Formula & Case & Method & Remark & Result \\
\hline
methylated amorphous SiO$_2$ as a model for SiOCH, with 2.8 Si–CH$_3$ nm⁻² and 1.4 OH nm⁻² & reaction Ru(tmm)(CO)3 → Ru(tmm)(CO)2* + CO (Ru(tmm)(CO)3 = tricarbonyl(trimethylenemethane)ruthenium) at a full inhibitor layer of HCOOH (bound by HCOOH + OH* → CHO2* + H2O; 1.4 per nm²), 1.45 nm² surface unit cell & r²SCAN+rVV10 & an unconfirmed saddle; one patch of a glass that a learned potential made; the slab may have a lower form & interatomic distance between the reacting ruthenium and oxygen atoms at the transition state 2.70 angstrom; interatomic distance between the reacting ruthenium and carbon atoms at the transition state 2.75 angstrom \\
Cu(111) (clean surface) & reaction RuO4 → RuO3* + O* at a full inhibitor layer of 1,2,4-triazole (bound by triazole → C2H2N3* + ½ H2; 5.4 per nm²), 1.48 nm² surface unit cell & r²SCAN+rVV10 & the inhibitors move aside, over an unknown barrier & interatomic distance between the reacting ruthenium and oxygen atoms at the transition state 2.69 angstrom; interatomic distance between the reacting ruthenium and copper atoms at the transition state 3.37 angstrom; interatomic distance between the reacting oxygen and copper atoms at the transition state 1.89 angstrom \\
clean TiN(100) & reaction RuO4 → RuO3* + O* at a full inhibitor layer of pyrrole (bound by pyrrole → C4H4N* + ½ H2; 3.9 per nm²), less one molecule per cell,, 1.78 nm² surface unit cell & r²SCAN+rVV10 & an unconfirmed saddle; the inhibitors move aside, over an unknown barrier & interatomic distance between the reacting ruthenium and oxygen atoms at the transition state 2.87 angstrom; interatomic distance between the reacting oxygen and titanium atoms at the transition state 1.71 angstrom \\